Computed values

rev-vdW-DF2 run on the reaction Al(CH3)2F* → Al(CH3)F* + CH3* on Al-terminated Ni2Al3(10-11) finished: Al-C distance in the transition state (breaking bond) = 2.62 Å, magnitude of the transition state's imaginary frequency (rigid slab) = 102 cm-1, net Bader charge on the adsorbate in the transition state = -1.13 e, zero-point correction to the forward barrier = -0.01 eV